{"formula": "O replacing N at the 180° (21-30) DW in wurtzite-phase AlN", "case": "an IDB* broken by a kink at every 2.5 cells, which steps forward by shifting these kinks along, carrying one defect of charge +1 on every 82 Å² of wall", "xc": "PBEsol on r2SCAN+rVV10 geometries", "remark": "not checked against measurements; uncorrected for its images' field, which can attract the wall", "defect–domain-wall binding energy (positive = attractive) [eV]": 0.136, "abs(ΔE) between the two domains [eV]": 0.000}
{"formula": "nitrogen vacancy located in the (10-10) 180° domain wall of wurtzite-structure AlN", "case": "zigzag inversion domain wall IDB*, defect charge +1, one defect in every 93 Å² of wall plane", "xc": "LDA on r2SCAN+rVV10 geometries", "remark": "not checked against measurements; uncorrected for its images' field, which can attract the wall", "defect–domain-wall binding energy (positive = attractive) [eV]": 0.210, "abs(ΔE) between the two domains [eV]": 0.000}